Computed values

Formula, Case, Functional, Remark, "Carbon 1s core-electron binding energy shift (ΔCEBE) from C bonded to 2 H, N and C in gaseous tetrakis(ethylmethylamino)hafnium [eV]", "Initial-state part of the C 1s shift (relative to C bonded to 2 H, N and C in gaseous Hf(NEtMe)4) [eV]", "Final-state (screening) part of the C 1s shift (relative to C bonded to 2 H, N and C in gaseous Hf(NEtMe)4) [eV]"
α-cristobalite SiO2(101) with 4.9 single silanols per nm², "C atom (in C9H23HfN3; bonded to 2 H, N and C; one of 2 alike) of the adsorbed product of the step O-Hf(NEtMe)3* + H → O-Hf(NEtMe)2(NMeCHMe)* + H2 (earlier: Hf(NEtMe)4 binds at O-H and loses NEtMe as HNEtMe), coverage 0.61 per nm²", r2SCAN ΔSCF on r2SCAN+rVV10 geometries, not checked against measurements; the product may have lower forms, -0.33, 0.37, -0.70